Computed values

Formula  Theory  Remark  Energy per atom to add monolayer 2 from the unstrained bulk metal [eV]
pseudomorphic Ru on bare cubic TaN(100)  r2SCAN+rVV10  this method missed its lab check on wetting; depends on the slab's thickness, as the crystal is unstable; includes a change of the substrate itself; a soft, vacancy-free slab, unlike the real crystal  0.60